Simulation summary

Formula; Symmetry; Case; Method; Remark; Result
Al1 N3 Sc2; Immm; neutral Sc vacancy, cell size N_atoms = 30; PBE; -; "mean outward shift of the defect site's first shell of neighbours 0.117 Å; largest shift of a host atom 0.177 Å"
Ge1 Sb2 Te4 (10-11) surface; R-3m; thickness t = 7.3 Å; PBEsol; -; surface energy 0.34 J/m2
Cd1 Sb2 Zr1; P3m1; -; PET-MAD-S 1.6 (machine-learned potential); -; "elastic constant C44 14.66 GPa; Poisson's ratio (Hill average) 0.349"
Ga7AlSbP2As5; Pm; -; r2SCAN; doubtful: it includes the strain energy of another functional's geometry; energy of formation -0.44 eV/atom
ordered Rb₀.₅K₁.₅SeBr₃Cl₃; R3m; -; PBE+D3(BJ); -; volume 29.4 Å³/atom
ordered Sc₀.₅In₀.₅N; R-3m; C substituting for N, 1-in-14 replacement; PBE; doubtful: it includes the strain energy of another functional's geometry; substitution energy 3.37 eV
Ag3 Al1 (100) surface; I4/mmm; thickness t = 4.0 Å; PBEsol; -; surface energy 1.15 J/m2
Al1 O3 Y1; Imma; Hf substituting for Y, 1-in-8 replacement; PBE; -; "lattice constant a 5.269 Å; lattice constant b 7.441 Å; lattice constant c 5.274 Å; mean distance from the doped site to its 5 nearest neighbours 2.183 Å; change in volume per atom -0.480 %"
CoCl2; -; neutral Co-on-Cl antisite in a sheet, 36-atom cell; PW91; doubtful; electron affinity 5.80 eV
Co1 Mn1 Pd6; P4/mmm; -; LDA (VWN); -; calculated band gap 0.00 eV
In3GaAl2P6; P3m1; Sn substituting for P (site 4 of 6), 4.17% Sn; PBEsol; -; "lattice constant a 4.010 Å; lattice constant c 19.90 Å; mean distance from the doped site to its 4 nearest neighbours 2.697 Å; change in volume per atom 1.240 %"
Al1 As2 Ga1 In4 P4; C222; -; GFN1-xTB (tight binding); -; volume 25.0 Å³/atom